Calculated properties

HSE06//r²SCAN+rVV10 gives β-Si3N4(10-10) with 4.5 NH2 and 4.5 NH per nm², after Br-for-NH2 exchange at 0.8 per nm² (A = 1.32 nm² per surface cell) a modification-induced vacuum level shift, measured against the potential deep inside the slab of 0.40 eV.